Computed values

Within PBEsol ΔSCF on r2SCAN+rVV10 geometries, a C atom (in C11H20O2; bonded to 3 H and C; one of 6 alike) of reacted 2,2,6,6-tetramethyl-3,5-heptanedione (enol) (turned into C12H23O2 (with CH3 from the slab, on Si)) on amorphous SiO2 with 4.1 Si-CH3 per nm² (coverage 0.34 per nm²) (remark: its lab check passed, but had no case like this; one small patch, and a learned potential made the glass; other products may be lower) is found to have a C 1s BE (vs. E_vac of the adsorbate-free surface, one-point calibration to experiment) of 289.27 eV.

Within harmonic transition-state theory on rev-vdW-DF2, the reaction Mo(N(CH3)2)3(NH)* → Mo(N(CH3)2)3* + NH* on Mo/N-terminated β-Mo2N(001) (remark: this method missed its lab check on barriers) is found to have a log₁₀ of the forward rate constant k_f (s⁻¹) at 200 °C of 1.1, a log₁₀ of the forward rate constant k_f (s⁻¹) at 300 °C of 3.3, a log₁₀ of the forward rate constant k_f (s⁻¹) at 400 °C of 4.8 and a log10(k_rev/s⁻¹) at 300 °C, per site at unit coverages of 1.3.

Within optB88-vdW//r2SCAN+rVV10, (ethylcyclopentadienyl)(pyrrolyl)ruthenium adsorbed on a full inhibitor layer of acetic acid (bound by AcOH → C2H3O2* + ½ H2; 7.6 per nm²), less one molecule per cell, on clean Ru(0001) surface (1.57 nm² supercell) (remark: not checked against measurements) is found to have an adsorption energy of the intact molecule, negative when bound of -0.78 eV.

The V_{O}–Na_{Zn} center in wurtzite zinc(II) oxide (charge state +1) was studied in r²SCAN (remark: such values missed their lab check), where its initial-state O 1s core-level binding energy shift relative to the pristine crystal for an atom 2.6 Å from the defect center equals -0.44 eV, its O 1s binding-energy shift from the defect-free crystal in the initial-state approximation (average of 2 atoms 2.7 Å from the defect center) equals -0.52 eV, its initial-state O 1s core-level binding energy shift relative to the pristine crystal for an atom 3.1 Å from the defect center equals 0.61 eV, its O 1s binding-energy shift from the defect-free crystal in the initial-state approximation (average of 3 atoms 3.4 Å from the defect center) equals 0.70 eV, its O 1s binding-energy shift from the defect-free crystal in the initial-state approximation (average of 2 atoms 3.8 Å from the defect center) equals 0.68 eV and its initial-state O 1s core-level binding energy shift relative to the pristine crystal for an atom 4.0 Å from the defect center equals 0.72 eV.